Task: estimate the DFT-PBEsol result for CoFeZr4 (I422, no. 97).
Answer: density of states within about 0.4 eV of the Fermi level 1.097 states/eV per atom